DFT (PBE) predicts that WCo2Al (Fm-3m) (spins alternating (001) planes) has an average volume per atom of 13 Å³/atom.